Calculated properties

tetragonal CaMgLi in I4mm, no. 107 | HSE | softest optical mode frequency at q = 0 (negative if unstable): 150.7 cm-1
tetragonal Ag2HgGeS4 in I-42m, no. 121 | HSE | calculated direct gap Eg,dir: 1.270 eV | hole effective mass mh* harmonically averaged over directions: 0.370 m_0
tetragonal Au4Al3 in I4/mmm, no. 139, +3.6% [110]/[001] shear strain | EAM (force field) (remark: doubtful: it relaxed to a cell whose proportions differ from the given one's by over 8%) | softest optical mode frequency at q = 0 (negative if unstable): 40.45 cm-1
orthorhombic B4N2PAs in Pmm2, no. 25 | PET-MAD-S 1.6 (machine-learned potential) | formation energy per atom: -0.14 eV/atom
Li2TiTeO6 in R3 | r²SCAN (remark: doubtful) | electron band mass: 1.23 m_0
tetragonal InHCl in I4/mmm, no. 139 | r2SCAN-L | calculated E_gap: 2.99 eV
ScMoV4 in F-43m | rMS-RPBEl | formation energy per atom: 0.15 eV/atom
trigonal NbZr2SiC4 in P3m1, no. 156 | r²SCAN | formation energy per atom: -0.17 eV/atom